First-principles data

At the DFT (LDA) level, MgCd3Se2Te2 (space group Cmm2) shows a volume per atom of 30 Å³ per atom.